compound, space group, system, theory, result
In2Si2O7 (indium disilicate), "C2/m, monoclinic", +1% [001] uniaxial strain, PET-MAD-S 1.6 (machine-learned potential), lowest optical phonon at the zone centre (negative if imaginary) 107.7 cm⁻¹
Ge3Si, Pmma, "+3% biaxial strain in the (010) plane, other dimensions held", DFT (r2SCAN), lowest optical phonon at the zone centre (negative if imaginary) 75.28 cm⁻¹
CoFe2Ge, "P4/mmm, tetragonal", -1% equibiaxial strain in (100), PET-OMat-S (machine-learned potential), lowest optical phonon at the zone centre (negative if imaginary) 150.3 cm⁻¹
Au4Ga3, I4/mmm, -, DFT (r2SCAN), lowest optical phonon at the zone centre (negative if imaginary) 20.32 cm⁻¹
CuAgHf, "I4mm, tetragonal", -, DFT (PBEsol), lowest optical phonon at the zone centre (negative if imaginary) 129.9 cm⁻¹
GaAl2PdSr2, "P-6m2, hexagonal", -, DFT (PBEsol), lowest optical phonon at the zone centre (negative if imaginary) 71.86 cm⁻¹
Cu3Au-type Ir3Ta, -, under 8 GPa pressure, HISS, lowest optical phonon at the zone centre (negative if imaginary) 142.7 cm⁻¹
Rh3Pt, "Pm-3m, cubic", -, DFT (r2SCAN), lowest optical phonon at the zone centre (negative if imaginary) 158.3 cm⁻¹; electron-phonon coupling constant λ 0.437; electrons' mean free path at 300 K 6.258 nm
NiSn, P63/mmc, -, DFT (r2SCAN), lowest optical phonon at the zone centre (negative if imaginary) 135.4 cm⁻¹
Na2AlGaTe4, I-42m, -, DFT (r2SCAN), lowest optical phonon at the zone centre (negative if imaginary) 54.17 cm⁻¹
ZnTe (zinc telluride), "P6_422, hexagonal", [0001]–[1-100] shear strain: +4.5%, DFT (PBEsol), lowest optical phonon at the zone centre (negative if imaginary) 42.74 cm⁻¹
MgSnO3, P21/m, -, HSE06+D3, lowest optical phonon at the zone centre (negative if imaginary) 89.50 cm⁻¹